DFT-r2SCAN gives KLu<sub>2</sub>TaO<sub>6</sub> in C2/m an atomic volume of 13.4 Å³ per atom. DFT-PBEsol predicts that zinc-blende AlP in F-43m (-3% biaxial strain in the (111) plane) has an atomic volume of 19.6 Å³ per atom. TPSSh predicts that Rb<sub>2</sub>VMnF<sub>6</sub> in Fm-3m has an atomic volume of 15.1 Å³ per atom. PET-OMAD-S+D3(BJ) (machine-learned potential) predicts that Ag<sub>2</sub>HfBr<sub>6</sub> in P-31m has an atomic volume of 26.2 Å³ per atom. r2SCAN+SOC gives Sb<sub>2</sub>Ge<sub>2</sub>O<sub>7</sub> in C2/m (at p = 12 GPa) an atomic volume of 11.5 Å³ per atom. DFT-PBEsol predicts that Nb<sub>2</sub>PtPd in P4/mmm has an atomic volume of 15.8 Å³ per atom. r2SCAN+SOC predicts that Ga2S2Te in Cc (+3% uniaxial strain along [100]) has an atomic volume of 26.6 Å³ per atom. BLYP predicts that BaPtZn<sub>2</sub>Si in I4mm has an atomic volume of 22.7 Å³ per atom. MACE-MPA-0 (machine-learned potential) gives Ti<sub>4</sub>Ta<sub>3</sub>VMn<sub>2</sub> in Amm2 an atomic volume of 15.4 Å³ per atom. SevenNet-0 (machine-learned potential) gives Pb<sub>5</sub>Se<sub>4</sub>Te in C2/m (under uniaxial strain of +0.75% in the [001] direction) an atomic volume of 31.2 Å³ per atom. DFT (LDA) gives RhNiZn2 in P4/mmm an atomic volume of 12.1 Å³ per atom. WC gives NiCuTe in F-43m an atomic volume of 16.2 Å³ per atom. DFT (LDA) predicts that KYIn<sub>2</sub>Cl<sub>6</sub> in R3 (remark: doubtful: it relaxed to a cell whose proportions differ from the given one's by over 8%) has an atomic volume of 28.6 Å³ per atom. DFT-PBEsol gives Mg2SeTe in R-3m an atomic volume of 22.9 Å³ per atom. DFT-PBEsol predicts that CdMg<sub>3</sub>STe<sub>3</sub> in R3m has an atomic volume of 30.6 Å³ per atom. DFT-r2SCAN gives Y<sub>2</sub>RuNi<sub>3</sub> in R-3m an atomic volume of 15.7 Å³ per atom.